| Compound | Space group | Theory | Remark | Effective mass of electrons [mₑ] |
|---|---|---|---|---|
| BiIn2ScTe6 | Cm | r2SCAN+D3(BJ) | - | 0.27 |
| rhombohedral Au1 Ba2 P1 | R3m | DFT-PBEsol | - | 0.39 |
| orthorhombic F5 K1 Zr1 | Immm | SG4 | doubtful | 2.79 |
| tetragonal ordered BeCd0.5Hg0.5Te2 | I-4 | TASK | - | 0.25 |
| orthorhombic Au1 Cs1 K1 P1 | Ama2 | DFT-r2SCAN | - | 0.66 |
| monoclinic At1 I1 Pb1 | Cm | DFT (LDA) | - | 0.22 |
| double perovskite Ba2MgTeO6 | - | DFT-PBEsol | - | 0.34 |
| rhombohedral Br1 Cl2 K1 | R-3m | vdW-DF2 | - | 1.16 |
| monoclinic Sn1 Te4 Tl2 Zn2 | C2/m | SCAN+rVV10 | - | 0.22 |
| trigonal In1 Li1 S2 | P-3m1 | DFT-PBEsol | - | 0.39 |
| rhombohedral In1 S2 Sc1 | R-3m | WC | - | 0.89 |
| cubic Cs1 Rb1 S1 | F-43m | HLE17 | - | 0.42 |
| K2SiCl6 | Fm-3m | DFT-r2SCAN | - | 0.54 |
| monoclinic Al2 Hf2 O7 | C2/m | DFT-r2SCAN | - | 0.60 |
| orthorhombic ordered Ga0.2Al0.8N | Immm | DFT-r2SCAN | - | 0.55 |
| cubic Cd1 Cl6 Cs2 Sr1 | Fm-3m | r2SCAN+D4 | - | 0.43 |
| RbK4CuO2Te | P4/mmm | r2SCAN+D4 | doubtful | 0.76 |
| monoclinic Ag1 O2 Sb1 | C2/c | r2SCAN+D4 | - | 0.55 |
| tetragonal ordered In0.2Al0.8Sb | I-4m2 | EV93 | doubtful | 0.19 |
| tetragonal Cd2 Mg1 S2 Te1 | I-4m2 | r2SCAN+rVV10 | - | 0.16 |
| rhombohedral ordered Ca2NBr0.5I0.5 | R-3m | DFT-r2SCAN | - | 0.57 |
| trigonal Al2 Mg2 S3 Te2 | P-3m1 | r2SCAN+D3(BJ) | - | 0.34 |
| tetragonal Cl2 F2 In1 K1 | P4/mmm | DFT-PBEsol | - | 0.37 |
| tetragonal ordered Rb0.5Na0.5MgAs | P4mm | WC | - | 0.12 |